Computed values

crystal & space group & functional & high-energy cut-off of the phonon spectrum [meV] \\
\hline
BaCa2Ag2Sn2 & R-3m & PBEsol with spin–orbit coupling & 25 \\